When the (010) surface of Sr₂GaSbP [P2₁/m, #11] (4.4 Å film) is calculated with r2SCAN+SOC (remark: doubtful: it includes the strain energy of another functional's geometry), the E_surf is 0.65 J m⁻².
We ran DFT-r2SCAN on CuIn [I4/m, #87] and found that its lattice parameter along the a axis is 9.396 Å, its c is 3.458 Å, its density ρ is 7.762 g/cm3, its ⟨dNN⟩ is 2.594 Å and its separation of the closest pair of atoms is 2.501 Å.
We ran vdW-DF-cx on ordered Cs₀.₆₂₅Na₀.₃₇₅Te [Cm, #8] (remark: doubtful: it includes the strain energy of another functional's geometry) and found that its formation energy from the elements is -0.92 eV/atom.
We ran DFT-HSE06 on a Cu dopant on a Co site in cobalt distannide [I4/mcm, #140] (1 in 8) and found that its ΔE_sub is -0.17 eV.
We ran r2SCAN+D3(BJ) on the (001) surface of cadmium diarsenide [P4₁2₁2, #92] (20.6 Å film) and found that its electron affinity is 3.39 eV.
We ran DFT (LDA) on a neutral I interstitial in InPb2I5 [Fmmm] (32-atom cell, from the pure elements) (remark: doubtful: it includes the strain energy of another functional's geometry) and found that its defect formation enthalpy ΔHf is 0.10 eV.
When the (101̄0) surface of Cu₄Zn₃Al₂ [P3̄m1, #164] (14.3 Å film) is calculated with DFT (LDA) (remark: doubtful: it includes the strain energy of another functional's geometry), the E_surf is 1.25 J m⁻².
When the (001) surface of Mn₂Pd₆Ag [C2/m, #12] (7.8 Å film) is calculated with WC (remark: not the ground state), the WF is 4.75 eV.